Q: What does PBEsol ΔSCF on r2SCAN+rVV10 geometries give for a C atom (in C6H16HfN2; bonded to 3 H and N; one of 2 alike) of the adsorbed product of the step O-Hf(NEtMe)3* + H → O-Hf(NEtMe)2* + HNEtMe (earlier: Hf(NEtMe)4 binds at O-H and loses NEtMe as HNEtMe) on α-cristobalite SiO₂(101) surface with 4.9 single silanol groups per nm² (coverage 0.61 × 10¹⁴ cm⁻²) (remark: its lab check passed, but had no case like this; the product may have lower forms)?
A: The C 1s core-level binding energy (CLBE, from the surface's pre-adsorption vacuum level, aligned to one measured peak) is 290.89 eV.